First-principles data

Crystal; Symmetry; Case; Theory; Result
permingeatite (Cu₃SbSe₄); -; ε_biax = -2.25% in the (110) plane; PET-OMAD-S (machine-learned potential); "strain energy 6.342 meV atom⁻¹; mean biaxial stress (tension positive) -2.008 GPa"
orthorhombic MnAu₅; Pmmn; ε_biax = +1.2% in the (100) plane; SevenNet-0 (machine-learned potential); "strain energy 0.655 meV atom⁻¹; mean biaxial stress (tension positive) 0.493 GPa"
rhombohedral BiAlO₃; -; ε_biax = +1% in the (112̄0) plane; r2SCAN; "strain energy 1.684 meV atom⁻¹; mean biaxial stress (tension positive) 2.761 GPa"
monoclinic BaSr₂Mg₃O₆; C2; +1.5% [100]/[010] shear strain; rigid-ion Morse (force field); "strain energy 0.248 meV atom⁻¹; stress in shear 0.328 GPa"